- Cd2Mg4Se3Te3 (P3m1): HSE06 formation energy -1.02 eV/atom
- PbSi4C3Ge2 (Imm2): rev-vdW-DF2 formation energy 0.26 eV/atom
- Ga6N3P2As (Pmm2): MACE-MPA-0 (machine-learned potential) formation energy -0.25 eV/atom
- double perovskite Sr2CoNbO6 (Fm-3m): HSE06 (remark: doubtful: it includes the strain energy of another functional's geometry) formation energy -2.67 eV/atom
- Ni3Pb4 (C2/m): MACE-MPA-0 (machine-learned potential) formation energy 0.10 eV/atom
- MoCu3Se4 (P-43m): r2SCAN formation energy -0.34 eV/atom
- WTl2OF5 (I4mm): PBEsol formation energy -2.10 eV/atom
- MoCu3Te4 (P-43m): r2SCAN (remark: doubtful: a missing or small moment may come from starting with too little spin, or none) formation energy -0.13 eV/atom
- Zr5Ta (P-62m): r2SCAN-L formation energy 0.09 eV/atom
- CaMgCu2P2 (P-3m1): r2SCAN+D3(BJ) (remark: doubtful: it includes the strain energy of another functional's geometry) formation energy -0.76 eV/atom
- MoMn3Pd12 (P4/mmm): PBEsol formation energy -0.17 eV/atom
- Ti3C (Pnma): HSE06 formation energy -0.49 eV/atom
- Hf2NbS5Te (Cm): rev-vdW-DF2 formation energy -1.38 eV/atom
- ScZrP2 (R-3m): r2SCAN formation energy -1.63 eV/atom
- SrAg2Te2 (I4/mmm): r2SCAN formation energy -0.80 eV/atom
- MgPbS2 (Pmc21): HSE06 formation energy -0.97 eV/atom